Hg5CdS4Te2 (P3m1) | r²SCAN | a-axis lattice constant 4.338 Å | length of lattice vector c 21.29 Å | crystal density 7.176 g/cm³ | mean nearest-neighbour distance 2.625 Å | distance from mercury to the closest atom in its first coordination shell 2.545 Å | longest Hg bond length in the first coordination shell 2.851 Å
Fe3Co2 (C2/m) | r²SCAN | a-axis lattice constant 11.69 Å | cell length b 4.007 Å | length of lattice vector c 2.461 Å | crystal density 8.302 g/cm³ | mean nearest-neighbour distance 2.446 Å | conventional unit cell angle β 98.05 degrees
CsK3H4 (I4/mmm), +2.4% biaxial strain in the (001) plane | r²SCAN | a-axis lattice constant 6.058 Å | length of lattice vector c 11.58 Å | crystal density 1.987 g/cm³ | mean nearest-neighbour distance 2.839 Å | distance from cesium to the closest atom in its first coordination shell 3.029 Å | longest Cs bond length in the first coordination shell 3.089 Å
Cu2SiS3 (Cmc21) | r²SCAN | a-axis lattice constant 10.91 Å | cell length b 6.352 Å | length of lattice vector c 6.042 Å | crystal density 3.987 g/cm³ | mean nearest-neighbour distance 2.172 Å | distance from silicon to the closest atom in its first coordination shell 2.098 Å [observed: a = 3.684, c = 6.004 Å (high-temperature form, 298 K, on the paper's own axes), density 3.81 g/cm³ (high-temperature form)]
NaBC (P63/mmc) | r²SCAN | a-axis lattice constant 2.808 Å | length of lattice vector c 8.306 Å | crystal density 2.682 g/cm³ | mean nearest-neighbour distance 1.959 Å
In5P2As2Sb (I-4m2) | r²SCAN | a-axis lattice constant 4.328 Å | length of lattice vector c 30.54 Å | crystal density 5.270 g/cm³ | mean nearest-neighbour distance 2.626 Å
GeTe2 (Fdd2), (001) in-plane biaxial strain of +1.5% | r²SCAN | a-axis lattice constant 13.78 Å | cell length b 26.34 Å | length of lattice vector c 7.707 Å | crystal density 4.670 g/cm³ | mean nearest-neighbour distance 2.601 Å | distance from germanium to the closest atom in its first coordination shell 2.594 Å
Hf4ScN4 (I4/m) | r²SCAN | a-axis lattice constant 7.185 Å | length of lattice vector c 4.496 Å | crystal density 11.66 g/cm³ | mean nearest-neighbour distance 2.185 Å
TiNi2 (Cmcm) | r²SCAN | a-axis lattice constant 7.743 Å | cell length b 4.459 Å | length of lattice vector c 4.208 Å | crystal density 7.556 g/cm³ | mean nearest-neighbour distance 2.442 Å | distance from nickel to the closest atom in its first coordination shell 2.442 Å
MgZn2SeTe2 (Imm2) | r²SCAN | a-axis lattice constant 4.304 Å | cell length b 12.83 Å | length of lattice vector c 6.086 Å | crystal density 4.836 g/cm³ | mean nearest-neighbour distance 2.548 Å | distance from zinc to the closest atom in its first coordination shell 2.471 Å
wurtzite ZnSe, under 2 GPa | GGA-PBEsol | a-axis lattice constant 3.941 Å | length of lattice vector c 6.482 Å | crystal density 5.500 g/cm³ | mean nearest-neighbour distance 2.418 Å | distance from zinc to the closest atom in its first coordination shell 2.418 Å | longest Zn bond length in the first coordination shell 2.422 Å [observed: ZnSe (wurtzite, P63mc) at ambient pressure: a = 3.98, c = 6.53 Å, density 5.266 g/cm³]
InMoHf2 (P4/mmm), under 4 GPa | r²SCAN | a-axis lattice constant 3.423 Å | length of lattice vector c 6.616 Å | crystal density 12.16 g/cm³ | mean nearest-neighbour distance 2.890 Å | distance from molybdenum to the closest atom in its first coordination shell 2.845 Å | longest Mo bond length in the first coordination shell 2.845 Å
wurtzite BP (P63mc) | r²SCAN | a-axis lattice constant 3.188 Å | length of lattice vector c 5.290 Å | crystal density 2.981 g/cm³ | mean nearest-neighbour distance 1.957 Å | distance from phosphorus to the closest atom in its first coordination shell 1.957 Å | longest P bond length in the first coordination shell 1.979 Å [observed: BP (cubic, F-43m): density 2.9 g/cm³ (298 K)]
rutile IrO2, [110] axis strained uniaxially by -1% | r²SCAN | a-axis lattice constant 4.466 Å | length of lattice vector c 3.172 Å | crystal density 11.77 g/cm³ | mean nearest-neighbour distance 1.953 Å | distance from iridium to the closest atom in its first coordination shell 1.943 Å | longest Ir bond length in the first coordination shell 1.996 Å [observed: unstrained IrO2 (rutile, P42/mnm): a = 4.49, c = 3.14 Å; unstrained IrO2 (tetragonal, P42/mnm): density 11.66 g/cm³]
RbPbSbCl6 (P312), at 0.5 GPa | r²SCAN | a-axis lattice constant 7.265 Å | length of lattice vector c 6.731 Å | crystal density 3.385 g/cm³ | mean nearest-neighbour distance 2.758 Å | distance from antimony to the closest atom in its first coordination shell 2.668 Å | longest Sb bond length in the first coordination shell 2.668 Å
NbRb2SeCl5 (I4mm), under 6 GPa | r²SCAN | a-axis lattice constant 6.710 Å | length of lattice vector c 9.554 Å | crystal density 4.015 g/cm³ | mean nearest-neighbour distance 2.601 Å | distance from chlorine to the closest atom in its first coordination shell 2.387 Å | longest Cl bond length in the first coordination shell 2.555 Å